Crystal  Symmetry  Functional  Nearest neighbours (Ni–Cu) [Å]  Nearest neighbours (Hf–Ni) [Å]
HfNi2Cu  Pmmn  r2SCAN meta-GGA  2.49  2.62